First-principles data

When the (100) surface of UO3 (P212121) (5.2 Å film) is calculated with HISS, the ionisation energy is 9.36 eV.
We ran DFT-PBEsol on a (010)-oriented LaPTe surface (Pnma, No. 62) (8.0 Å film) and found that its ionisation energy is 4.31 eV.
When a sheet of InGeTe3 is calculated with TM, the ionisation energy is 5.38 eV.
When the (11-20) surface of MgCuP (P63mc) (7.9 Å film) is calculated with DFT (LDA), the ionisation energy is 4.67 eV.
When the (100) surface of CaHfS3 (Pnma) (7.0 Å film) is calculated with DFT-PBEsol, the ionisation energy is 5.92 eV.
We ran BEEF-vdW on a (11-20)-oriented ordered Sr0.5Ca0.5Si2 surface (P-3m1, No. 164) (3.9 Å film) and found that its ionisation energy is 4.04 eV.
We ran DFT-HSE06 on a two-dimensional structure of MgPSe3 and found that its ionisation energy is 6.58 eV.
When the (100) surface of K3H2F (Immm) (7.7 Å film) is calculated with HISS, the ionisation energy is 4.44 eV.
When a (010)-oriented cation-ordered orthorhombic ZnTiN2 surface (16.2 Å film) is calculated with HLE16, the ionisation energy is 5.65 eV.
When a two-dimensional structure of CuBiSeTe is calculated with PBEsol+D3, the ionisation energy is 4.94 eV.
When a (11-20)-oriented Cd3STe2 surface (P3m1, No. 156) (6.6 Å film) is calculated with DFT-r2SCAN, the ionisation energy is 5.69 eV.
When a (110)-oriented BaSrCdAs2 surface (Cmc2_1, No. 36) (8.7 Å film) is calculated with DFT-PBEsol, the ionisation energy is 2.91 eV.